Simulation summary

r²SCAN+rVV10 gives Hf2Ge (space group I4/mcm, #140) a magnetic moment of 0.00 Bohr magnetons per atom. HSE06+D3 predicts that stannous sulfide (SnS) (space group Pnma, #62) has a magnetic moment of 0.00 Bohr magnetons per atom. r²SCAN+rVV10 gives zirconium monotelluride (ZrTe) (space group P-6m2, #187) a magnetic moment of 0.00 Bohr magnetons per atom. r2SCAN gives Cr23C6 (space group Fm-3m, #225) (remark: the magnetic order is undecided) a magnetic moment of 0.06 Bohr magnetons per atom. r2SCAN predicts that Cu2Mg4Ca (space group P42/mnm, #136) has a magnetic moment of 0.00 Bohr magnetons per atom. r2SCAN predicts that ZnPt3Hf2 (space group P-3m1, #164) has a magnetic moment of 0.00 Bohr magnetons per atom. r²SCAN+rVV10 predicts that In2TeS2 (space group Cc) has a magnetic moment of 0.00 Bohr magnetons per atom. PBEsol predicts that HfSiO4 (space group I41/amd) has a magnetic moment of 0.00 Bohr magnetons per atom. HSE06+D3 gives Bi2Te2Se (space group R-3m, #166) a magnetic moment of 0.00 Bohr magnetons per atom. r²SCAN+rVV10 predicts that GaZnPS (space group R3m, #160) has a magnetic moment of 0.00 Bohr magnetons per atom. r2SCAN predicts that corundum-type Ta2Mg4O9 has a magnetic moment of 0.00 Bohr magnetons per atom. r²SCANh gives Na3B3As2O9 (space group P21/c, #14) a magnetic moment of 0.00 Bohr magnetons per atom. r2SCAN gives La4N3F (space group Pm-3m, #221) a magnetic moment of 0.00 Bohr magnetons per atom. r2SCAN predicts that AgSeO4 (space group C2/c) has a magnetic moment of 0.17 Bohr magnetons per atom. HSE06 gives RuCuO4 (space group Cmmm, #65) a magnetic moment of 0.00 Bohr magnetons per atom. r2SCAN gives Al3Pd2Y (space group P6/mmm, #191) a magnetic moment of 0.00 Bohr magnetons per atom.